Computed values

At the transition-state theory on rev-vdW-DF2//r2SCAN+rVV10 level, the reaction O-Hf(C5H5)(NMe2)2* + H2O2 → O-Hf(C5H5)(NMe2)(OOH)* + HNMe2 (co-reactant's ligand exchange; following O-H* + HfCp(NMe2)3 → O-Hf(C5H5)(NMe2)2* + HNMe2; the grafted Hf is bonded to one O of the surface) on alpha-cristobalite SiO2 (101) surface, single silanol coverage 4.9 /nm² (1.63 nm² cell) (remark: r2SCAN+rVV10 missed its lab check on barriers; a barrierless path may exist) shows a common logarithm of the rate constant in s⁻¹ for the adsorbed reactant to cross the barrier at 300 °C of 9.4 and a common logarithm of the rate constant in s⁻¹ for the adsorbed reactant to cross the barrier at 400 °C of 9.8.

At the scalar-relativistic PBE0 level, an isolated pair of neutral Na and Nb atoms (lowest electronic state found, spin-unrestricted) (remark: unlike r2SCAN's) shows an excess of α over β electrons at an interatomic distance of 0.2 Å of 0.00, an excess of α over β electrons at an interatomic distance of 1.1 Å of 0.00, an excess of α over β electrons at an interatomic distance of 2 Å of 4, an excess of α over β electrons at an interatomic distance of 2.2 Å of 4 and an excess of α over β electrons at an interatomic distance of 2.4 Å of 4.

According to harmonic transition-state theory on optB88-vdW//rev-vdW-DF2, the reaction CH3CCH* → CH3CC* + H* on Ru(10-11) (remark: the same calculation in rev-vdW-DF2 missed its lab check on barriers) has a base-10 logarithm of the forward reaction rate constant in s⁻¹ at 200 °C of 9.0, a base-10 logarithm of the forward reaction rate constant in s⁻¹ at 300 °C of 9.7, a base-10 logarithm of the forward reaction rate constant in s⁻¹ at 400 °C of 10.3, a lg(k_rev/s⁻¹) at 300 °C, site-normalised, unit coverages of 5.8 and a log₁₀ of the surface reaction probability per collision from the gas phase at 300 °C of 0.0.

At the LDA level, Sr-doped monoclinic ZrO2 (P21/c) with Sr on 3.12% of cation sites and charge-compensating vacancies on 1.56% of O sites (clamped to the polar phase's (001) plane at +1% biaxial strain, in its own lowest orientation, one quasi-random Zr31SrO63 cell) (remark: not checked against measurements) shows a direction-averaged clamped-strain static permittivity of 20.1, an ε_⊥ at constant strain (long axis ∥ film normal, twofold axis in the film plane) of 16.6, an average high-frequency dielectric constant ε_∞ of 5.25, an ε_min^S (static, smallest principal value) of 16.4, a middle principal static relative permittivity at fixed strain of 21.5 and a highest principal component of the static clamped-strain permittivity of 22.3.

According to PBEsol (partly with r2SCAN force constants) + T-matrix and Boltzmann transport, B at the Ga position (B_Ga) in beta-gallium sesquioxide in C2/m, no. 12 (tetrahedral Ga site, neutral, B relaxed off the site, averaged over directions) (remark: the same calculation in r2SCAN missed its lab check) has a defect density required to reduce the lattice thermal conductivity by 10% at room temperature of 5.8e+19 per cm³ and a defect density required to reduce the lattice thermal conductivity by 50% at room temperature of 9.6e+20 per cm³.

At the ωB97M-V//ωB97X-D3(BJ) level, the gas-phase dissociative electron attachment e⁻ + ZrCl2(OH)2 → ZrCl2(OH) + OH⁻ (remark: not checked against measurements) shows a minimum energy thermochemically required for the reaction at 0 K of 3.67 eV.

According to r2SCAN ΔSCF on r2SCAN+rVV10 geometries, a Br atom (bonded to Ti; accepting an H bond from O; one of 2 alike) of intact adsorbed TiBr4 on amorphous Al2O3 surface with OH at an areal density of 7.2 nm⁻² (coverage 0.90 per nm²) (remark: not checked against measurements; one small patch, and a learned potential made the glass; the surface is metastable, as it has a lower form; partly dissociated, with a bond stretched by over 18%; a bond of the surface opens) has a chemical shift ΔE_b of the bromine 3d5/2 binding energy relative to bromine bonded to titanium in TiBr4 vapour of -2.47 eV, an initial-state Br 3d5/2 chemical shift referenced to Ti-bonded Br in the free TiBr4 molecule of -1.57 eV and an electronic relaxation part of the bromine 3d5/2 XPS shift, referenced to Br attached to Ti in TiBr4 vapour of -0.90 eV.

According to rev-vdW-DF2//r2SCAN+rVV10, the reaction HCl(g) → Cl(surface) + 1/2 H2(g) on bare Pt(110) following chlorine adsorption, 1.1 × 10¹⁴ cm⁻² Cl added (0.87 nm² cell) (remark: r2SCAN+rVV10 missed its lab check; its electronic state is in doubt; r2SCAN+rVV10's magnetism here may be an artefact) has a ΔE_r averaged over coverage from 0 to this value of -1.13 eV.